Computed values

Within r2SCAN, Co_i migration in gallium nitride (path: the lowest for long-range travel within one plane, charge +2) (remark: the supercell may bias an open shell's anisotropy; not checked against measurements) is found to have a diffusion barrier at -1.5% volume change under isotropic (hydrostatic) strain of 1.266 eV, a diffusion barrier at +1.5% volume change under isotropic (hydrostatic) strain of 1.123 eV, an activation energy for migration under -2% biaxial strain in the (001) plane of 1.194 eV, an activation energy for migration under +2% biaxial strain in the (001) plane of 1.154 eV, a minimum hopping barrier among orientations at ε = -1% under uniaxial stress σ ∥ [100] of 1.155 eV and a minimum hopping barrier among orientations at ε = +1% under uniaxial stress σ ∥ [100] of 1.169 eV.
Within r2SCAN, diffusion of the Y_Al-V_Al complex in α-alumina [R-3c, #167] (path: the lowest for long-range travel, charge -3) (remark: a rival form or path lies close; not checked against measurements) is found to have a diffusion barrier at -1.5% volume change under isotropic (hydrostatic) strain of 2.593 eV, a diffusion barrier at +1.5% volume change under isotropic (hydrostatic) strain of 2.339 eV, an activation energy for migration under -2% biaxial strain in the (001) plane of 2.589 eV, a minimum hopping barrier among orientations at ε = -1% under uniaxial stress σ ∥ [100] of 2.344 eV and a minimum hopping barrier among orientations at ε = +1% under uniaxial stress σ ∥ [100] of 2.185 eV.
N_i migration in 4H-silicon carbide (path: the lowest for long-range travel within one plane, charge -1) was studied in r2SCAN (remark: a rival form or path lies close; not checked against measurements), where its diffusion barrier at -1.5% volume change under isotropic (hydrostatic) strain equals 2.506 eV, its diffusion barrier at +1.5% volume change under isotropic (hydrostatic) strain equals 2.443 eV, its activation energy for migration under -2% biaxial strain in the (001) plane equals 2.397 eV, its activation energy for migration under +2% biaxial strain in the (001) plane equals 2.437 eV, its minimum hopping barrier among orientations at ε = -1% under uniaxial stress σ ∥ [100] equals 2.482 eV and its minimum hopping barrier among orientations at ε = +1% under uniaxial stress σ ∥ [100] equals 2.479 eV.